Within r²SCAN, YLuCd2P2O2 (P2/m) (on the lattice of YLuZn2P2O2) is found to have a photon energy at which the absorption coefficient reaches 10 μm⁻¹ of 3.043 eV, an optical reflectivity at a wavelength of 589 nm of 27.67 %, a n at 589 nm of 3.219, a k at 589 nm of 0.032, a n at 193 nm of 1.441 and a k at 193 nm of 2.224.
Ag$_{2}$GeMgSe$_{4}$ (C2) was studied in MS1, where its photon energy at which the absorption coefficient reaches 10 μm⁻¹ equals 1.901 eV, its optical reflectivity at a wavelength of 589 nm equals 31.31 %, its n at 589 nm equals 3.124, its k at 589 nm equals 1.088, its n at 193 nm equals 2.372 and its k at 193 nm equals 1.740.
When unstrained LaF3 (P-3c1) is measured, the refractive index is 1.615 (single crystal, at 442 nm, 300 K). Within TASK, lanthanum fluoride (P6$_{3}$/mmc) (uniaxial [0001] strain of +2%) is found to have a photon energy at which the absorption coefficient reaches 10 μm⁻¹ of 8.002 eV, an optical reflectivity at a wavelength of 589 nm of 4.867 %, a n at 589 nm of 1.566, a k at 589 nm of 0.000, a n at 193 nm of 1.696 and a k at 193 nm of 0.000.
Within DD-r²SCANH, BaHMgN (P6$_{3}$mc) is found to have a photon energy at which the absorption coefficient reaches 10 μm⁻¹ of 3.312 eV, an optical reflectivity at a wavelength of 589 nm of 17.19 %, a n at 589 nm of 2.417, a k at 589 nm of 0.000, a n at 193 nm of 1.901 and a k at 193 nm of 1.309.